Calculated properties

formula & system & method & remark & a_iso(⁹¹Zr) [MHz] \\
\hline
wurtzite aluminum nitride & zirconium substitutional on aluminum, charge -1, spin 1, about C3v symmetry, nucleus: Zr with 5 N at 2.14 to 2.66 Å, part of the defect and with the most spin & r2SCAN on HSE06 geometries & hardly checked against measurements for such a metal; much of the isotropic part may be the PAW potential's error; the isotropic part is numerically unsure by about 3 MHz; the orbital term is left out, and may be large; the isotropic part lacks core polarization; in a test radical the isotropic part was over 25% off the all-electron value & 60.1 \\